Simulation summary

| compound | symmetry | functional | remark | energy relative to the composition-weighted average of Au$_{3}$VSe$_{4}$ and Ag$_{3}$VSe$_{4}$ in their P-43m forms [meV per atom] |
|---|---|---|---|---|
| AgAu2VSe4 | P-42m | r2SCAN | doubtful: the cell and its end members may not have kept one structure | -0.112 |